Computed values

| Compound | Case | Method | Remark | max. Kr depth relative to the highest host atom (positive below, negative above) [Å] | r_min(projectile–Si) over the trajectory [Å] | Peak recoil kinetic energy of any single Si atom in the slab [eV] |
|---|---|---|---|---|---|---|
| clean (100) surface of silicon with buckled dimers in a p(2×2) arrangement | one impact of a neutral 50 eV Kr atom, impacting along the normal, in-plane distances 1.79 Å from the uppermost Si and 0.84 Å from an Si 1.4 Å below the top, at 0 K | r²SCAN molecular dynamics | one trajectory, not a mean | 4.65 | 1.74 | 10.05 |